Computed values

Calculations on tetragonal Ba₂FeTaO₆ (barium iron tantalate) (space group P4/mmm, No. 123) (+2.4% [100] uniaxial strain, lateral dimensions fixed) with MACE-MPA-0 (machine-learned potential) (remark: not the ground state) yield an elastic strain energy of 6.230 meV per atom and a uniaxial stress σ (positive in tension) of 5.731 GPa.
Calculations on 14H-silicon carbide (space group P3m1, No. 156) (+1.5% equibiaxial strain in (10-10)) with CHGNet 0.3.0 (machine-learned potential) yield an elastic strain energy of 4.101 meV per atom and an average in-plane stress (tensile positive) of 4.502 GPa.
With optB88-vdW, we obtain for rhombohedral CoNiSi₄ (space group R-3m, No. 166) (+1.5% [11-20] uniaxial strain) (remark: doubtful: it includes the strain energy of another functional's geometry) an elastic strain energy of -0.286 meV per atom.
With rigid-ion Morse (force field), we obtain for Si2GeO6 (space group C222) (-1% biaxial strain in the (001) plane) an elastic strain energy of 1.225 meV per atom and an average in-plane stress (tensile positive) of -1.324 GPa.
Calculations on A7 antimony (+1.2% equibiaxial strain in (0001)) with r²SCAN yield an elastic strain energy of 2.858 meV per atom and an average in-plane stress (tensile positive) of 1.174 GPa.
Calculations on tetragonal Fe₂Co₃Ni₂ (space group I4mm, No. 107) (+3.6% [110] uniaxial strain) with PET-OMat-S (machine-learned potential) yield an elastic strain energy of 3.390 meV per atom and a uniaxial stress σ (positive in tension) of 2.946 GPa.
With PET-OMat-S (machine-learned potential), we obtain for monoclinic Ti₄Si₃Ge (space group P2/m, No. 10) (-1% equibiaxial strain in (001)) an elastic strain energy of 1.525 meV per atom and an average in-plane stress (tensile positive) of -1.661 GPa.
Calculations on ZrTi4N5 (space group I4/m) (-4.5% uniaxial strain along [100]) with MACE-MPA-0 (machine-learned potential) yield an elastic strain energy of 29.21 meV per atom and a uniaxial stress σ (positive in tension) of -21.25 GPa.
Calculations on trigonal InGaPAs (space group P3m1, No. 156) (+2.25% [0001] uniaxial strain, lateral dimensions fixed) with PET-OMAD-S (machine-learned potential) yield an elastic strain energy of 5.156 meV per atom and a uniaxial stress σ (positive in tension) of 2.974 GPa.
With PET-OMAD-S (machine-learned potential), we obtain for hexagonal BaReO₃ (space group P6₃mc, No. 186) (+2% equibiaxial strain in (0001)) an elastic strain energy of 4.482 meV per atom and an average in-plane stress (tensile positive) of 2.249 GPa.
Calculations on tetragonal NiCu (space group I4₁/amd, No. 141) (biaxially strained by +2.25% in the (001) plane, cell otherwise fixed) with GGA-PBE (remark: doubtful) yield an elastic strain energy of 9.673 meV per atom and an average in-plane stress (tensile positive) of 7.345 GPa.
With SevenNet-l3i5 (machine-learned potential), we obtain for orthorhombic Cd₄HgTe₅ (space group Imm2, No. 44) (+1.5% [100] uniaxial strain) an elastic strain energy of 0.828 meV per atom and a uniaxial stress σ (positive in tension) of 0.482 GPa.
With SevenNet-l3i5 (machine-learned potential), we obtain for monoclinic Lu₂Si₂O₇ (lutetium pyrosilicate) (space group C2/m, No. 12) (+3% equibiaxial strain in (001)) an elastic strain energy of 14.93 meV per atom and an average in-plane stress (tensile positive) of 6.140 GPa.
With PET-OMAD-S (machine-learned potential), we obtain for monoclinic In₂BrI (space group Cm, No. 8) (-2% equibiaxial strain in (001)) an elastic strain energy of 2.432 meV per atom and an average in-plane stress (tensile positive) of -0.618 GPa.
With PET-OMat-S (machine-learned potential), we obtain for InAl2P3 (space group P3m1) (+3.6% shear strain between [0001] and [1-100]) an elastic strain energy of 3.066 meV per atom and a shear stress σs of 1.226 GPa.
With PET-OMat-S+D3(BJ) (machine-learned potential), we obtain for trigonal Ga₃AlIn₂N₆ (space group P31m, No. 157) (+3% [1-100] uniaxial strain) an elastic strain energy of 7.852 meV per atom and a uniaxial stress σ (positive in tension) of 6.491 GPa.
Calculations on tetragonal NbBi (space group I4₁md, No. 109) (-1.6% equibiaxial strain in (001)) with PET-MAD-S 1.6 (machine-learned potential) yield an elastic strain energy of 8.588 meV per atom and an average in-plane stress (tensile positive) of -3.674 GPa.
With PET-OMat-S (machine-learned potential), we obtain for β-platinum dioxide (biaxially strained by +2.4% in the (001) plane, cell otherwise fixed) an elastic strain energy of 15.53 meV per atom and an average in-plane stress (tensile positive) of 8.774 GPa.
With r²SCAN, we obtain for rhombohedral In₂Ga₂As₃Sb (space group R3m, No. 160) (+1.5% [0001] uniaxial strain) an elastic strain energy of 1.960 meV per atom and a uniaxial stress σ (positive in tension) of 1.564 GPa.
Calculations on trigonal Ge₅Si₇ (space group P3m1, No. 156) (biaxially strained by -1.5% in the (10-10) plane, cell otherwise fixed) with GGA-PBE yield an elastic strain energy of 6.232 meV per atom and an average in-plane stress (tensile positive) of -3.165 GPa.
Calculations on tetragonal Sr₂MgMoO₆ (strontium magnesium molybdate) (space group I4/m, No. 87) (+2.4% [100] uniaxial strain, lateral dimensions fixed) with r²SCAN+D3(BJ) yield an elastic strain energy of 5.441 meV per atom and a uniaxial stress σ (positive in tension) of 5.810 GPa.
With GFN1-xTB (tight binding), we obtain for InGa2AlAs4 (space group P-4m2) (-2.4% uniaxial strain along [100]) an elastic strain energy of 2.890 meV per atom and a uniaxial stress σ (positive in tension) of -1.671 GPa.
Calculations on orthorhombic InGaTe₂ (space group I222, No. 23) (biaxially strained by +2% in the (010) plane, cell otherwise fixed) with GGA-PBE yield an elastic strain energy of 3.684 meV per atom and an average in-plane stress (tensile positive) of 0.961 GPa.
Calculations on orthorhombic Mg₃ZnO₄ (space group Pmm2, No. 25) (+0.75% equibiaxial strain in (010)) with rigid-ion Morse (force field) yield an elastic strain energy of 1.010 meV per atom and an average in-plane stress (tensile positive) of 1.902 GPa.